First-principles data

Calculations on an extra Na atom in densified amorphous SiO2 (charge +1, mean over cells) with PBEsol on r2SCAN geometries (remark: not checked against measurements; the glass is a bond-switching model) yield an energy barrier to migrate 10 Å from the most stable site of 0.92 eV.
With PBEsol on r2SCAN geometries, we obtain for cesium interstitial in amorphous Al$_2$O$_3$ (q = +1 e, averaged over the simulation cells) (remark: not checked against measurements; a learned potential made the glass; a lower path may be missing) an energy barrier to migrate 10 Å from the most stable site of 5.63 eV.
With HSE06 on r2SCAN geometries, we obtain for an extra Mg atom in ordinary-density amorphous SiO$_2$ built by bond switching (q = +2 e, averaged over the simulation cells) (remark: not checked against measurements; the glass is a bond-switching model) an energy barrier to migrate 10 Å from the most stable site of 1.18 eV.
With r2SCAN+rVV10 on r2SCAN geometries, we obtain for an extra Ca atom in hydrogenated amorphous carbon (a-C:H) with 36% H (charge +1, mean over cells) (remark: not checked against measurements; the glass is a bond-switching model; charge or spin leaves the guest in some cells) an energy barrier to migrate 10 Å from the most stable site of 1.82 eV.
Calculations on a single Li impurity atom in H-free SiOC glass with 9% C (q = +1 e, averaged over the simulation cells) with r2SCAN (remark: not checked against measurements; the glass is a bond-switching model) yield an energy barrier to migrate 10 Å from the most stable site of 0.78 eV.
With DD-PBE0 on r2SCAN geometries, we obtain for an extra Mg atom in hydrogenated amorphous silicon, with 10% H (charge 0, mean over cells) (remark: not checked against measurements; a learned potential made the glass; a saddle is unconfirmed; charge or spin leaves the guest in some cells; an electronic state is unsure; may be too low, as a lower state was found) an energy barrier to migrate 10 Å from the most stable site of 1.96 eV.
With r2SCAN, we obtain for an interstitial Ni atom in OSG (SiCOH) with two methyl groups per three Si atoms (q = +1 e, averaged over the simulation cells) (remark: not checked against measurements; the glass is a bond-switching model) an energy barrier to migrate 10 Å from the most stable site of 1.03 eV.
Calculations on lithium interstitial in amorphous La$_2$Si$_2$O$_7$ (q = +1 e, averaged over the simulation cells) with DD-PBE0 on r2SCAN geometries (remark: not checked against measurements; a learned potential made the glass) yield an energy barrier to migrate 10 Å from the most stable site of 1.39 eV.
Calculations on ruthenium interstitial in amorphous In$_2$O$_3$ (q = +4 e, averaged over the simulation cells) with r2SCAN (remark: not checked against measurements; a learned potential made the glass; charge or spin leaves the guest in some cells; an electronic state is unsure; a saddle is unconfirmed; a lower path may be missing) yield an energy barrier to migrate 10 Å from the most stable site of 5.09 eV.
Calculations on nickel interstitial in amorphous SiO$_2$ (q = +1 e, averaged over the simulation cells) with DD-PBE0 on r2SCAN geometries (remark: the same calculation in r2SCAN missed its lab check; a learned potential made the glass) yield an energy barrier to migrate 10 Å from the most stable site of 0.75 eV.
Calculations on an extra Ir atom in amorphous Al2O3 (charge 0, mean over cells) with HSE06 on r2SCAN geometries (remark: not checked against measurements; a learned potential made the glass; a lower path may be missing) yield an energy barrier to migrate 10 Å from the most stable site of 2.85 eV.
With r2SCAN+rVV10 on r2SCAN geometries, we obtain for sodium interstitial in amorphous ZrO$_2$ (q = +1 e, averaged over the simulation cells) (remark: not checked against measurements; a learned potential made the glass; a lower path may be missing) an energy barrier to migrate 10 Å from the most stable site of 3.09 eV.